Simulation summary

| formula | space group | case | theory | remark | result |
|---|---|---|---|---|---|
| InAgSr2O4 | P4/mmm, #123 | - | PW91 | - | directionally averaged hole effective mass (harmonic mean) 0.631 m_e |
| Zn2CdCaO4 | Amm2, #38 | - | vdW-DF-C09 | - | directionally averaged hole effective mass (harmonic mean) 0.642 m_e |
| SnHfSr2O6 | P4/m, #83 | - | GGA-PBEsol | - | directionally averaged hole effective mass (harmonic mean) 1.105 m_e |
| ordered In0.25Ga0.75P | P3m1, #156 | - | WC | - | directionally averaged hole effective mass (harmonic mean) 0.250 m_e |
| spinel CdIn2O4 | Fd-3m | +1.6% biaxial strain in the (001) plane | AM05 | doubtful | directionally averaged hole effective mass (harmonic mean) 3.056 m_e |
| GeSi2O6 | C2, #5 | +2.4% uniaxial strain parallel to [100] | GGA-PBE | doubtful | directionally averaged hole effective mass (harmonic mean) 3.229 m_e |
| HfPbO3 | I4/m, #87 | - | r2SCAN+rVV10 | - | directionally averaged hole effective mass (harmonic mean) 1.153 m_e |
| beta-ZrNCl | - | biaxial ε∥ = -1.5%, (0001) plane | LDA | - | directionally averaged hole effective mass (harmonic mean) 0.796 m_e; strain energy 6.335 meV atom⁻¹; average in-plane normal stress (+ tensile, − compressive) -4.131 GPa |
| ZrSi2O6 | C222 | - | GGA-PBE | doubtful | directionally averaged hole effective mass (harmonic mean) 1.921 m_e |
| MoW3S2Se6 | P3m1, #156 | +2.4% uniaxial strain parallel to [11-20] | r2SCAN+rVV10 | - | directionally averaged hole effective mass (harmonic mean) 0.851 m_e |
| SnSi5C6 | P3m1 | - | GFN1-xTB (tight binding) | - | directionally averaged hole effective mass (harmonic mean) 1.193 m_e; polycrystalline shear modulus in the Voigt-Reuss-Hill approximation 124.3 GPa; Hill-averaged Young's modulus 309.1 GPa; C11 397.9 GPa; C12 129.0 GPa |
| α-quartz SiO2 | P3221 | +0.5% biaxial strain in the (0001) plane | r²SCAN | doubtful: the differences between the cells may be largely numerical noise or rounding | directionally averaged hole effective mass (harmonic mean) 3.247 m_e |
| TiHfPbCaO6 | Pm, #6 | under 6 GPa | GGA-PBEsol | doubtful: the cells may differ in a second way, such as a distortion that only some of them made, so their differences needn't come from the stated change | directionally averaged hole effective mass (harmonic mean) 0.849 m_e |
| Hf2SrPbO6 | Fm-3m, #225 | - | GGA-PBEsol | doubtful | directionally averaged hole effective mass (harmonic mean) 1.450 m_e |
| Ruddlesden-Popper ZrSr2O4 | I4/mmm, #139 | -0.8% uniaxial strain parallel to [001] | LDA | - | directionally averaged hole effective mass (harmonic mean) 1.458 m_e; strain energy 0.734 meV atom⁻¹; uniaxial stress σ (positive in tension) -1.828 GPa |
| Na2HCl | R-3m, #166 | - | PBE+D2 | - | directionally averaged hole effective mass (harmonic mean) 2.340 m_e |
| ordered In0.5Ga0.5S | - | sheet, uniaxial Δa/a0 = +0.5%, with a the shortest lattice vector | GGA-PBE | doubtful | directionally averaged hole effective mass (harmonic mean) 3.431 m_e |
| SnPbBa2O6 | Fm-3m, #225 | - | mBJ | doubtful | directionally averaged hole effective mass (harmonic mean) 0.644 m_e |
| ScIn3Cu4O8 | P2/m, #10 | - | LDA | doubtful | directionally averaged hole effective mass (harmonic mean) 2.901 m_e |
| SnCdO3 | C2/m, #12 | biaxial ε∥ = -1%, (010) plane | LDA | doubtful | directionally averaged hole effective mass (harmonic mean) 1.438 m_e |
| CdPbSSe | R3m, #160 | - | revPBE+D3(BJ) | - | directionally averaged hole effective mass (harmonic mean) 0.450 m_e |
| ordered Hf0.25Zr0.75O2 | I-42m, #121 | biaxial ε∥ = -1.5%, (110) plane | GGA-PBEsol | doubtful | directionally averaged hole effective mass (harmonic mean) 1.516 m_e |
| Zr2GeSiO8 | I-4 | +2% biaxial strain in the (100) plane | GGA-PBEsol | - | directionally averaged hole effective mass (harmonic mean) 1.448 m_e |
| InBr3 | R-3c, #167 | - | r²SCAN | - | directionally averaged hole effective mass (harmonic mean) 0.743 m_e |